Calculated properties

crystal & space group & system & functional & remark & result \\
\hline
rhombohedral InBN₂ & R3m, #160 & - & SCAN & - & volume 10.5 Å³/atom \\
hexagonal DyCu₃B₂ & P6/mmm, #191 & - & PET-OMat-S (machine-learned potential) & - & lowest optical phonon at the zone centre (negative if imaginary) 73.16 cm⁻¹ \\
MnNi10 & C2/m & +2.4% uniaxial strain along [010] & vdW-DF2 & - & density of states within about 0.4 eV of the Fermi level 1.468 states/eV per atom; spin polarisation near the Fermi level -30.92 %; largest spin moment on one atom 2.945 μB \\
Cr2HfTaC2N2 & C2/m & - & SevenNet-0 (machine-learned potential) & without LO-TO splitting & highest zone-center phonon frequency 590 cm-1 \\
MgPb4SSe4 & I4/m & at 1.5 GPa & AM05 & - & mean electron effective mass 0.20 m_e \\
hexagonal UReB₃ & P6₃/mmc, #194 & uniaxial strain ∥ [11-20]: +2.4% & optB86b-vdW & - & density of states within about 0.2 eV of the Fermi level 0.768 states/eV per atom; energy relative to the unstrained cell 10.02 meV/atom; uniaxial stress, positive in tension 11.62 GPa \\
C54 RuAl₂ & - & (001) in-plane biaxial strain of +2%, no out-of-plane cell relaxation & DFT (r2SCAN) & - & computed smallest direct gap 1.263 eV \\
trigonal Al₅InP₂As₄ & P3m1, #156 & - & revTPSS & - & hole mass (harmonic mean over directions) 0.289 m_e; median energy of the optical transitions 4.465 eV \\